Simulation summary

According to r2SCAN+rVV10, dysprosium-doped Hf0.5Zr0.5O2, monoclinic P21/c polymorph, 18.8% cation-site substitution, 4.69% of O sites vacant as compensation (fully relaxed, single Hf13Zr13Dy6O61 SQS) (remark: not checked against measurements; 4f levels left out) has a calculated electronic band gap (counting any defect levels) of 4.1 eV.
According to r2SCAN, an O atom (bonded to 1 In and 2 Ga; 2.93 Å from the defect) at an O vacancy holding two H (charge +2; as one H on metal and a hydroxyl; the missing O was bonded to 3 In; nearest metals In at 2.0 Å, In at 2.1 Å, In at 2.3 Å, Zn at 3.1 Å and In at 3.2 Å) in amorphous form of InGaZnO4 (remark: not checked against measurements; a learned potential made the glass; without the cell's charged background, about 0.2 eV higher per unit of positive charge; with the core hole its sign may differ) has an O 1s binding energy shift without final-state effects, relative to the O average in the defect-free film of 0.58 eV and an initial-state O 1s core-level binding energy shift relative to the same atom in the defect-free structure of 0.09 eV.
At the r2SCAN+rVV10 level, the etch step (*O)2(*S)SiF + HCl(g) → (*O)(*S)SiClF + *OH (HCl breaking the Si-O back bond; S in place of one of the site's O neighbours) on hydroxylated (101) surface of α-cristobalite SiO2 with 4.9 single silanol groups nm⁻² (1.63 nm² surface cell) (remark: not checked against measurements) shows a reactant adsorption energy before reaction (negative means binding) of -0.34 eV, a ΔE_rxn (separated reactants → product) of 0.77 eV and a reaction energy relative to the separated reactants, at the most favorable site found of 0.22 eV.
At the r2SCAN level, Ge_In–N_O in c-indium oxide (charge state 0, at the In site with 6 O neighbors at 2.18 Å) (remark: such values missed their lab check, which had only other elements) shows an initial-state contribution to the In 3d XPS binding-energy shift from the pristine crystal, averaged over 2 atoms 2.6 Å from the defect centre of -0.12 eV, an In 3d binding energy shift relative to defect-free bulk in the initial-state approximation (single atom 2.9 Å from the defect centre) of -0.16 eV, an In 3d binding energy shift relative to defect-free bulk in the initial-state approximation (single atom 3.4 Å from the defect centre) of 0.08 eV, an In 3d binding energy shift relative to defect-free bulk in the initial-state approximation (single atom 3.5 Å from the defect centre) of 0.09 eV and an In 3d binding energy shift relative to defect-free bulk in the initial-state approximation (single atom 4.1 Å from the defect centre) of 0.15 eV.
At the HSE06 + Boltzmann transport with a constant relaxation time level, MoBe12 (space group #139) (DFT-r2SCAN optimised crystal structure) (remark: the same calculation in r2SCAN missed its lab check on Hall coefficients for a constant mean free path; the mean Hall coefficient's sign depends on the scattering that is assumed) shows a low-field ordinary Hall constant at 295 K for a field applied along the a direction (positive if hole-like) of 4.13 ×10⁻¹⁰ m³/C, a low-field ordinary Hall coefficient R_H at 295 K for B ∥ c of 10.4 ×10⁻¹⁰ m³/C and an orientationally averaged weak-field ordinary Hall coefficient at 295 K of 6.23 ×10⁻¹⁰ m³/C.
At the CCSD(T)//ωB97X-D3(BJ) level, the reaction VO(OH)2(g) → VO(OH)(g) + OH(g) (remark: not checked against measurements; some of this molecule's thresholds have a large triples correction) shows a 0 K bond dissociation energy of 4.99 eV.
At the PBEsol (partly with r2SCAN force constants) + T-matrix and Boltzmann transport level, Cu on C's site in 4H-SiC (space group P63mc) (4H polytype, quasi-cubic (k) C site, neutral, 3 unpaired electrons, averaged over directions) (remark: the same calculation in r2SCAN missed its lab check; leaves out scattering by the defect's spin or reorientation; rough, as it's largely extrapolated to long waves; from a small supercell, whose images affect the defect strongly) shows a κ_lat(300 K) at a defect concentration of 1×10²¹ cm⁻³ of 58.4 W/(m·K).
At the r2SCAN+rVV10 level, a slab model of the monoclinic HfO2 (-111) surface (P21/c, free-standing, 6 cation layers) (unpassivated, 44 Å² surface cell containing 2 Nd_Hf and 1 oxygen vacancy, dopants mid-slab) (remark: not checked against measurements; the k-mesh can miss a band edge; 4f levels left out) shows an ionisation potential referenced to the higher of the two faces' vacuum levels of 6.83 eV, an ionisation energy on the lower-vacuum-level side of 6.39 eV, an electron affinity (EA) at the higher-vacuum-level face of 3.18 eV, an E_EA on the low-vacuum-level side of the slab of 2.75 eV and a calculated electronic band gap (counting any surface states) of 3.6 eV.
At the DD-RSH-CAM level, the point defect Mn_Si in GeSi3 (space group #115) (ordered alloy, Wyckoff position 2g with 2 Si and 2 Ge neighbors at an average distance of 2.38 Å) (remark: this method missed its lab check on levels) shows a 0–0 transition energy for electron capture starting from charge state 0 of 0.49 eV.
According to RPBE on rescaled r2SCAN geometries, an unsupported (001) film with a thickness of 1.07 nm, made of titanium disilicide (TiSi2) (space group #70) (a shortest and c longest, 5 atomic planes, 5.1 ordered H adatoms per nm² on the top side, I ∥ [100] at 300 K) (remark: not checked against measurements) has a Sharvin conductance per unit width with E_F shifted by -0.2 eV of 7.01 G₀/nm, a Sharvin conductance per unit width with E_F shifted by -0.1 eV of 6.67 G₀/nm, a Sharvin conductance per unit width with E_F shifted by +0.1 eV of 6.24 G₀/nm and a Sharvin conductance per unit width with E_F shifted by +0.2 eV of 7.64 G₀/nm.
At the r2SCAN+rVV10 level, one Re atom on a perfect hexagonal SiO2 bilayer sheet without a substrate (remark: this method missed its lab check; a second code binds it more weakly) shows an adsorption energy at the most stable site, relative to the isolated atom (positive = bound) of 0.16 eV and a saddle-point energy for passing through, measured from the free-atom limit of 1.02 eV.
At the scalar-relativistic LDA level, the Ag–Ta pair (neutral atoms, isolated) (lowest state found, impact parameter b = 0, vs. E_cm) (remark: not checked against measurements; lacks spin-orbit coupling, which matters here) shows a minimum interatomic separation R_min in a collision at 1 eV of 1.943 Å, a minimum interatomic separation R_min in a collision at 3 eV of 1.845 Å, a minimum interatomic separation R_min in a collision at 10 eV of 1.659 Å, a minimum interatomic separation R_min in a collision at 30 eV of 1.442 Å and a minimum interatomic separation R_min in a collision at 100 eV of 1.185 Å.
According to r2SCAN, Si diffusion in the Σ9 symmetric tilt grain boundary of fcc Al with (221) boundary plane and [1-10] tilt axis (remark: this method missed its lab check) has a substitutional Si energy relative to the most stable Si site there of 0.00 eV, a relative stability of the Si_Al–V_Al pair (energy above the most stable Si state there) of 0.43 eV and an energy of the Si interstitial/interstitialcy relative to the lowest-energy Si configuration there of 0.27 eV.
According to rev-vdW-DF2, a 2-atom W cluster on single-layer hexagonal BN (lowest total energy among the structures sampled, no cluster-surface reaction) (remark: the same calculation in r2SCAN+rVV10 missed its lab check; the flat form isn't level) has a per-atom dissociation energy of the supported cluster into isolated adatoms of 2.62 eV, a binding energy of one atom to the rest of the adsorbed cluster, relative to an isolated adatom (positive if bound) of 5.25 eV, a per-atom energy with the bulk metal as zero of 5.76 eV and a cluster binding energy per atom with respect to atoms in vacuum (> 0 if bound) of 2.98 eV.
According to ωB97M-V//ωB97X-D3(BJ), the gas-phase dissociative ionization e⁻ + Sc(MeCp)3 → Sc(MeCp)2⁺ + MeCp + 2 e⁻ (remark: not checked against measurements) has a 0 K thermochemical limit for the reaction of 7.99 eV.
According to ωB97M-V//ωB97X-D3(BJ), the gas-phase dissociation Ti(NH2)2(NMe2)2⁻ → Ti(NH2)(NMe2)2⁻ + NH2 (remark: not checked against measurements; a ground state's spin is unsure) has an E_diss at 0 K of 4.12 eV.
According to r2SCAN+rVV10, a shorted capacitor of tetragonal (P4mm) PbTiO3 (001) between Co-ended CoAl(001) electrodes (17 cation planes thick, ending in PbO, CsCl-type CoAl strained to fit the film, abrupt single-domain model, planes counted from the interface that the polarization points away from) (remark: not checked against measurements) has an average Bader charge of the cations in cation plane 7 of 1.43 e, an average Bader charge of the cations in cation plane 8 of 2.30 e, an average Bader charge of the cations in cation plane 9 of 1.43 e, an average Bader charge of the cations in cation plane 10 of 2.30 e, an average Bader charge of the cations in cation plane 11 of 1.43 e and an average Bader charge of the cations in cation plane 12 of 2.30 e.
According to RPBE ΔSCF on r2SCAN+rVV10 geometries, a C atom (in C4F3; bonded to 2 C, and to 3 W of the surface) of reacted hexafluorobutadiene (split into 3 × F (on W) and C4F3 (on W)) on bare W(110) slab (surface concentration Γ = 0.88 nm⁻²) (remark: not checked against measurements; other products may be lower) has a core-level C 1s binding-energy shift (relative to C bonded to 2 C and F in gaseous C4F6, after adding the adsorbate-free surface's work function) of -4.99 eV.
According to ωB97M-V//ωB97X-D3(BJ), gaseous BH2(NH3) (name: amminedihydridoboron) has a hydrogen 1s content of the orbital containing the added electron in the fragmented negative ion of 84 %, a proportion of the fragmented anion's extra-electron orbital not accounted for by shells occupied in the isolated atoms of 9 % and a root-mean-square radius of the orbital occupied by the excess electron in the dissociated anion of 1.6 Å.
At the collision-limit rate theory on ωB97M-V//ωB97X-D3(BJ) level, the gas-phase protolysis ScBr3 + HI → ScBr2I + HBr (remark: this method missed its lab check on rates; no saddle was found, and the real rate may be far lower) shows an upper-bound log₁₀[k_∞(100 °C)/(cm³ molec⁻¹ s⁻¹)] of -11.1, an upper-bound log₁₀[k_∞(200 °C)/(cm³ molec⁻¹ s⁻¹)] of -10.7, an upper-bound log₁₀[k_∞(300 °C)/(cm³ molec⁻¹ s⁻¹)] of -10.4 and an upper-bound log₁₀[k_∞(400 °C)/(cm³ molec⁻¹ s⁻¹)] of -10.2.
According to binary-encounter-Bethe (BEB) theory on Hartree-Fock orbitals with an ωB97M-V threshold, gaseous TaHF2 (name: difluorohydridotantalum) (remark: not checked against measurements; Hartree-Fock's electronic state may differ from DFT's; a ground state's spin is unsure) has a total EI cross section (70 eV) of 6.58 Å², a total EI cross section (100 eV) of 6.67 Å², a total EI cross section (200 eV) of 5.71 Å², a total EI cross section (500 eV) of 3.60 Å² and a total EI cross section (1000 eV) of 2.25 Å².
According to rev-vdW-DF2, an ordered monolayer of the carboxylic acid C13H23F3O2 (R-COOH → RCOO* + ½ H2, R = 12,12,12-trifluorododecyl) on adsorbate-free Mo(110) surface (4.77 molecules/nm², 1 per cell) (remark: this kind of calculation missed its lab check; such tilts were far too large; a carboxylate has bent over, and binds through its carbon too) has a polar angle of the tail axis measured from the substrate normal of 34 deg.
According to ωB97X-D3(BJ), the transition state (TS) of CH3C(O)OH(g) + cyclo[OSiH2OSiH2OSiH2OSiH2](g) → CH3C(O)OSiH2OSiH2OSiH2OSiH2OH(g) (singlet path; second reactant: a molecular model of a siloxane ring of four Si; surface modeled: silica) has an unsigned imaginary frequency ν_i of 114 cm-1 and a q_Hirshfeld (first reactant fragment) of 0.04 e.
At the collision-limit rate theory on PBE0-D3(BJ)//ωB97X-D3(BJ) level, the gas-phase protolysis AlF3 + HN(CH3)2 → Al(N(CH3)2)F2 + HF (remark: the same calculation in ωB97M-V missed its lab check on rates; no saddle was found, and the real rate may be far lower; the pair may be trapped as a complex) shows an upper-bound log₁₀[k_∞(100 °C)/(cm³ molec⁻¹ s⁻¹)] of -20.5, an upper-bound log₁₀[k_∞(200 °C)/(cm³ molec⁻¹ s⁻¹)] of -18.3, an upper-bound log₁₀[k_∞(300 °C)/(cm³ molec⁻¹ s⁻¹)] of -16.8 and an upper-bound log₁₀[k_∞(400 °C)/(cm³ molec⁻¹ s⁻¹)] of -15.8.
According to r2SCAN, Zn_Si–O_i in diamond cubic silicon (charge 0, C2v symmetry, local vibrational mode: the only one) has a harmonic wavenumber ν̃ of 755 cm-1, a harmonic wavenumber for a supercell of 64 lattice sites with single-k-point sampling of 754 cm-1 and a harmonic vibrational frequency with ¹⁸O substituted for ¹⁶O at the defect O atom of 721 cm-1.
According to r2SCAN, layered hexagonal (held flat) AlN with O on 6.25% of the anion sites and compensating vacancies on 2.08% of the cation sites (stress-free, Al47N45O3 cell) (remark: not checked against measurements) has an a-axis lattice parameter of 3.292 Å and a c lattice parameter of 4.128 Å.
According to r2SCAN, polar o-HfO2 with 12.5% of the cations replaced by Yb and 3.12% of the O sites left vacant as compensation (fully relaxed, single Hf28Yb4O62 SQS) has an ε_r^S (static, mean) of 22.1, a clamped static relative permittivity along a (long axis) of 19.1, an ε_22^S (static) of 22.6 and a static dielectric constant along the polar c axis at fixed strain of 24.5.
At the CCSD(T)//ωB97X-D3(BJ) level, H atom loss from gaseous CHFCl2 to form CFCl2 (remark: not checked against measurements) shows a 0 K bond dissociation energy of 4.15 eV.
According to HSE06 on r2SCAN geometries, germanium (space group Fd-3m) substitutionally doped with antimony to 3.4×10²⁰ atoms/cm³ (0.781 atomic percent) (regularly spaced neutral dopants, constrained to the pristine r2SCAN cell, no SO coupling, CBM assigned to the L point) (remark: this method missed its lab check; the sampled k-points may miss some valleys) has an increase in the optical gap ΔE_g,opt (undoped host, equal electron density in jellium) of 0.345 eV, an optical mass of the pristine host at the same free-electron density with compensating jellium of 0.145 m_e and an unscreened ω_p of the jellium-compensated pristine host at equal electron concentration of 1.80 eV.
At the rev-vdW-DF2 level, CH3C(CH)OH on Ru(0001) (remark: this method missed its lab check) shows an E_f [CH4(g)/H2O(g)/H2(g) reference] of 1.99 eV.
According to r2SCAN, an O atom (bonded to 4 Ga; 3.04 Å from the defect) at interstitial H (charge -1; as H on metal; nearest metals Ga at 1.5 Å, Ga at 2.0 Å, Ga at 3.2 Å, Zn at 3.3 Å and Ga at 3.6 Å) in amorphous ternary oxide containing gallium and zinc in a mole ratio of 5 to 1 (remark: not checked against measurements; a learned potential made the glass; usually not the lowest form at this charge; includes a lasting rearrangement of the glass; without the cell's charged background, about 0.2 eV higher per unit of positive charge; with the core hole its sign may differ) has an O 1s binding energy shift without final-state effects, relative to the O average in the defect-free film of 0.19 eV and an initial-state O 1s core-level binding energy shift relative to the same atom in the defect-free structure of 0.15 eV.
According to PBE0-D3(BJ)//ωB97X-D3(BJ), the electron-induced cleavage of a free SiH2(SH) molecule into neutral SiH2, the SH⁺ fragment ion and 2 outgoing electrons (remark: not checked against measurements) has a 0 K thermochemical limit for the reaction of 13.42 eV.